monoclinic MnVO$_2$S$_2$ [No. 6] was studied in PBEsol, where its formation energy equals -1.3 eV/atom.